Calculations on Nb_Zr× in ZrTiNbN₃ in Imm2, No. 44 (supercell of 30 atoms) with PBEsol yield a density of states within about 0.4 eV of the Fermi energy of 0.403 states/eV per atom. Calculations on V_Mn× (12-fold site) in η-carbide W₃Mn₃C (supercell of 28 atoms) with PBEsol yield a density of states within about 0.4 eV of the Fermi energy of 0.961 states/eV per atom, a net spin magnetic moment per cell of 0.002 Bohr magnetons and a largest single-site spin moment (m_max) of 0.002 Bohr magnetons.